First-principles data

PBEsol gives hexagonal TaPbS2 (P6_3/mmc, hexagonal) (remark: doubtful) a density of states N(E) averaged over approximately E_F ± 0.2 eV of 0.382 states/eV per atom.

PBEsol predicts that cubic Ca6SnGeO2 (Fm-3m, cubic) has a V/N of 21.2 A^3/atom.